{"compound": "Al2MgSnSr", "space_group": "Imm2", "method": "DFT (r2SCAN)", "remark": "metallic, and in good metals electrons carry most of the heat", "Pugh's ductility index (B/G)": 1.71, "longitudinal elastic wave velocity (vl) [km/s]": 4.80, "sound velocity vT (shear mode) [km/s]": 2.75, "vm [km/s]": 3.06, "Debye temperature θD [K]": 311, "minimum lattice thermal conductivity [W/m-K]": 0.67}